Calculated properties

| crystal | system | theory | remark | Bader charge on the attacked In atom [e] | Bader effective charge of the departing O atom [e] | partial charge (Bader) on the attacking H of the molecule [e] | net Bader charge on the transferring H [e] |
|---|---|---|---|---|---|---|---|
| amorphous-phase In2O3 | reaction In-O + H2 → In-H + H-O of one molecule with one In-O bond, at one 2.05 Å bond picked for a low product, with the attacked In bonded to 5 O, and the leaving O to 3 In at angles of 100° and 141° to the bond, at the transition state | r2SCAN+rVV10 | a learned potential made the glass; reducing the cations instead may be far more favourable; the attacked bond doesn't fully break | 1.89 | -1.20 | -0.32 | 0.34 |